Calculated properties

r2SCAN predicts that MoCrCoP3 (#186) has an E_f of -0.5 eV per atom.
r2SCAN gives Cs2IBrF2 (#107) an E_f of -2.0 eV per atom.
r2SCAN gives Cs2Sn2O3 (R-3m) an E_f of -1.6 eV per atom.
r2SCAN predicts that Li2US3 (#12) has an E_f of -1.7 eV per atom.
r2SCAN+U gives CeCrF6 (#148) an E_f of -3.7 eV per atom.
r2SCAN gives ordered Na1.75Li0.25O (#131) an E_f of -1.4 eV per atom.
r2SCAN+rVV10 predicts that Na2Li2BaP2 (#166) has an E_f of -0.8 eV per atom.
r2SCAN predicts that KAsF6 (R-3) has an E_f of -2.6 eV per atom.
r2SCAN gives GaAlV2O8 (#8) an E_f of -2.6 eV per atom.
r2SCAN+rVV10 predicts that Cs3LiAg2Te3 (#156) has an E_f of -0.9 eV per atom.
r2SCAN+rVV10 gives BrCl6 (#177) an E_f of -0.1 eV per atom.
r2SCAN gives Na2Li2HfTe4 (#12) an E_f of -1.1 eV per atom.
PBEsol predicts that KHCO3 (P1) has an E_f of -1.6 eV per atom.
r2SCAN predicts that Pb3MgTa2O9 (#156) has an E_f of -2.4 eV per atom.
r2SCAN+rVV10 gives corundum-type Ti2O3 an E_f of -3.2 eV per atom. In experiments on it, the formation enthalpy is -1570 kJ/mol, or -3.25 eV/atom (298 K).
r2SCAN gives Pd2Sn (#62) an E_f of -0.5 eV per atom.